LDA run on SnCuO₂ (P4mm) (remark: doubtful: it relaxed to a cell whose proportions differ from the given one's by over 8%) finished: average DOS within approximately ±0.2 eV of the Fermi level = 0.451 states/eV per atom, average vF = 3.367 10⁵ m/s
PBE+D3(BJ) run on InCuH₂O₂ (P4̄m2), at 4 GPa (remark: doubtful) finished: average DOS within approximately ±0.2 eV of the Fermi level = 0.090 states/eV per atom
PBEsol run on MgZnHfSnO₆ (R3), -1.2% uniaxial strain along [0001] finished: theoretical VBM–CBM gap = 3.07 eV
Tersoff (force field) run on B3 ZnO, -0.5% biaxial strain in the (111) plane finished: wavenumber of the lowest-lying optical phonon at the Brillouin zone centre (negative if imaginary) = 665.6 1/cm